First-principles data

At the r2SCAN level, Si on Ga's site with added H near the interface of Si3N4 on the polar faces of Al0.25Ga0.75N (in Al<sub>0.25</sub>Ga<sub>0.75</sub>N, 3.2 Å from the metal-polar Al<sub>0.25</sub>Ga<sub>0.75</sub>N(0001)/Si<sub>3</sub>N<sub>4</sub> interface (no. 1)) (remark: one site in one model; the passivant doesn't stay bonded at the defect; not checked against measurements) shows a H dissociation energy to an interstitial site 5.8 Å into Al<sub>0.25</sub>Ga<sub>0.75</sub>N, E<sub>F</sub> at E<sub>V</sub> of Al<sub>0.25</sub>Ga<sub>0.75</sub>N (positive if bound) of -0.54 eV and a dissociation energy to interstitial H 5.8 Å inside the Al<sub>0.25</sub>Ga<sub>0.75</sub>N, Fermi level at the middle of the Al<sub>0.25</sub>Ga<sub>0.75</sub>N band gap of -0.54 eV. At the r2SCAN level, an In atom (bonded to 6 O; to 5 O without the defect; 2.67 Å from the defect) at interstitial H (charge +1; as a hydroxyl; nearest metals In at 2.7 Å, In at 2.7 Å, In at 2.8 Å, Ga at 3.0 Å and Ga at 3.4 Å) in non-crystalline In-Ga oxide of metal composition In:Ga = 1:1 (remark: such values missed their lab check, which had only other elements; a learned potential made the glass) shows a ¹¹⁵In C_Q of -274 MHz and a quadrupolar asymmetry parameter η<sub>Q</sub> of 0.57. According to r2SCAN ΔSCF on r2SCAN+rVV10 geometries, a surface O atom (bonded to H and 2 Zn; donating an H bond to O; 0.2 Å above the adsorbate-free surface's top heavy atom) beside reacted iPrOH (split into C3H7O (on Zn) and H (on O)) on hydroxylated wurtzite ZnO(0001), with 5.6 bridging OH per nm² (coverage 0.92 per nm²) (remark: the slab has an unscreened polarization field; other products may be lower) has a screening component of the substrate-referenced oxygen 1s binding-energy shift of 0.85 eV. At the HSE06 on r2SCAN geometries level, interstitial Zr at the full screw dislocation core in elemental silicon (space group Fd-3m, cubic) (Burgers vector 1/2⟨110⟩, line along ⟨110⟩, core structure: glide set, reconstructed with a double period, one defect per 15.4 Å of line) (remark: the same calculation in r2SCAN missed its lab check) shows a binding energy to the dislocation (positive = attractive) at a Fermi level 0.22 eV above the VBM of 1.47 eV and a binding energy to the dislocation (positive = attractive) at a Fermi level 0.95 eV above the VBM of 1.99 eV. At the r2SCAN level, the (Ga<sub>Al</sub> + Si<sub>Al</sub>) complex in aluminium nitride (q = -1) shows an average Bader charge of 2 N atoms 6.3 Å from the defect center of -2.41 e. At the PBEsol on HSE06 geometries level, In on Hf's site next to La on Hf's site in monoclinic HfO2 (space group P21/c) (charge -1, spin 1/2, about C1 symmetry, nucleus: Hf with 7 O at 2.05 to 2.21 Å, 2.18 Å from the atom with the most spin) (remark: this charge is never the stable one; the isotropic part lacks core polarization) shows a Hf-177 isotropic HFCC of -7.92 MHz and a ¹⁷⁷Hf anisotropic hyperfine parameter b (A∥ = a + 2b) of -0.36 MHz. At the r2SCAN+rVV10 level, a gain peak (mostly the O-H stretch of hydrogen-bonded OH bonded to Si; the lower in wavenumber of 2 such) in the infrared difference spectrum (after less before, reacting groups only, field normal to the surface, 20 cm-1 line width) of the step Ru(chd)(CO)3 → Ru(chd)(CO)2* + CO (chd = 1,3-cyclohexadiene) on α-cristobalite SiO<sub>2</sub>(101) surface with 4.9 single silanol groups per nm² (computational cell 1.6 nm² in area) (remark: not checked against measurements; the product may have lower forms) shows a gain in integrated IR intensity per cell, taken as that of one line of matching height of 150 km/mol. At the r2SCAN level, a substrate-free layer, 0.38 nm thick, parallel to the (101) plane of ditungsten nitride (space group I4<sub>1</sub>/amd, tetragonal) (6-atomic-layer slab, W-terminated on both sides, each cut 0.94 Å above the next N/W layer) (remark: not checked against measurements) shows a formation energy per atom relative to the parent bulk crystal at 0 K of 1.323 eV per atom and an energy relative to bulk, normalised to the nominal surface area (T = 0 K) of 3.31 J m-2. At the B3LYP-D4/C-PCM level, Si(OH)F<sub>2</sub>-GeH<sub>3</sub> dissolved in water (reactant, before attack at the bond written as a dash) shows a d(Si–Ge) for the bond to the leaving group of 2.372 Å. At the r2SCAN molecular dynamics level, a lattice N atom given an initial recoil energy in disilicon dinitride oxide (sinoite structure, c < b < a, PKA bonded to 3 Si, 200-atom supercell, 0 K, recoil along [0.24 -0.08 -1], 35° from the direction to a bonded neighbor, impact parameter 1.0 Å with the Si atom 1.4 Å ahead, single trajectory, PKA energy 20.6 eV) shows a time of maximum E<sub>pot</sub> of 56.7 fs, a recoil atom displacement at peak potential energy of 2.74 Å, a d<sub>min</sub>(N–N) reached in the cell of 2.12 Å, a minimum N–O distance reached in the cell of 1.40 Å, a minimum N–Si distance reached in the cell of 1.29 Å and a d<sub>min</sub>(O–O) reached in the cell of 2.44 Å. According to HSE06, Ga<sub>As</sub> in gallium monoarsenide (total magnetic moment 1 μB for q = -1 and 0 μB for q = -2) (remark: such values missed their lab check) has a PL band width W(0 K) for electron capture by the -1 state of 0.17 eV and a PL FWHM (0 K, hole capture, initial charge -2) of 0.13 eV. According to ωB97X-D3(BJ), the gas-phase oxygen atom transfer (OAT) reaction of Pt(PF<sub>3</sub>)<sub>3</sub> with N<sub>2</sub>O forming PtO(PF<sub>3</sub>)<sub>3</sub> and N<sub>2</sub> has a q<sub>Hirshfeld</sub>(Pt) in the first reactant of -0.03 e, a N–O interatomic distance for the bond undergoing reaction in the second reactant of 1.18 Å, a MBO(N–O) for the reacting bond in the second reactant of 1.74 and a Hirshfeld atomic charge of N at the reaction center in reactant 2 of 0.22 e. At the r2SCAN on r2SCAN+rVV10 geometries level, the reaction As-As + H2 → As-H + H-As of one molecule with one As-As bond in amorphous As2Se3 (at one 2.54 Å bond picked for a low transition state, with the attacked As bonded to 2 Se and 1 As, and the leaving As to 2 Se and 1 As at angles of 84° and 99° to the bond) (remark: not checked against measurements; a learned potential made the glass) shows an energy of the unreacted molecule adjacent to the bond vs. the isolated molecule and guest-free glass of 0.06 eV. According to transition-state theory with Eckart tunneling on PBE0-D3(BJ)//ωB97X-D3(BJ), the gas-phase reaction InH(CH<sub>3</sub>)<sub>2</sub> + H<sub>2</sub> → InH<sub>2</sub>(CH<sub>3</sub>) + CH<sub>4</sub> (remark: the same calculation in ωB97M-V missed its lab check on rates) has a log₁₀ of the second-order rate constant (cm³ molecule⁻¹ s⁻¹) in the infinite-pressure limit at 100 °C of -29.2, a log₁₀ of the second-order rate constant (cm³ molecule⁻¹ s⁻¹) in the infinite-pressure limit at 200 °C of -25.8, a log₁₀ of the second-order rate constant (cm³ molecule⁻¹ s⁻¹) in the infinite-pressure limit at 300 °C of -23.4 and a log₁₀ of the second-order rate constant (cm³ molecule⁻¹ s⁻¹) in the infinite-pressure limit at 400 °C of -21.7. According to HSE06, C_O-H complex near the a-HfO<sub>2</sub>/a-InGaZnO<sub>4</sub> interface (depth in a-InGaZnO<sub>4</sub> = 6.7 Å, relative to interface 1) (remark: one site in one model; the passivant doesn't stay bonded at the defect) has a net spin magnetic moment in charge state +2 of 1 μ_B and a maximum Hirshfeld spin moment on a single atom (C), charge state +2 of 0.42 μ_B. At the r2SCAN level, 1L In<sub>2</sub>Se<sub>2</sub>Te (α-In<sub>2</sub>Se<sub>3</sub> prototype, bottom→top Se-In-Te-In-Se) (relaxation started from the polar configuration with the tetrahedral metal site below the octahedral one) (remark: not checked against measurements; another form is lower than the polar one) shows a lattice parameter of 4.131 Å, a vertical centre-to-centre distance between the highest and lowest atoms of 7.07 Å, a z<sub>X</sub>,mid − (z<sub>M1</sub> + z<sub>M2</sub>)/2 of 0.420 Å, a 2D electric polarization along the upward surface normal of -10.11 pC/m and a ΔV (vacuum above minus vacuum below) of -1.142 V.